Computed values

α-cristobalite SiO2(101) with 4.9 single silanols per nm², band of the O-H stretch of weakly hydrogen-bonded OH bonded to Si (the lower in wavenumber of 2 such; 2 modes per cell) at the reacting site before the step Ru(chd)(CO)3 → Ru(chd)(CO)2* + CO (chd = 1,3-cyclohexadiene), 1.6 nm² cell
functional: r2SCAN+rVV10
remark: not checked against measurements
infrared intensity I_⊥ (per cell, field perpendicular to the surface plane): 34 km/mol